formula, case, functional, remark, "core-level Hf 4f7/2 binding energy (from the vacuum level of the adsorbate-free surface, calibrated to one measured line) [eV]"
"aminated m-HfO₂(001) (3.8 μ-NH₂ nm⁻², 3.8 μ-OH nm⁻²)", "surface Hf atom (bonded to 6 O, and to O of the adsorbate; 1.6 Å below the adsorbate-free surface's top heavy atom) beside reacted CO2 (turned into CH2NO2 (with NH2 from the slab, on Hf)), surface coverage 0.95 nm⁻²", PBEsol ΔSCF on r²SCAN+rVV10 geometries, "its lab check passed, but had no case like this; the surface is metastable, as it has a lower form; its calibration, in a metal, may not carry over; other products may be lower; less sure for a transition metal in a compound", 20.69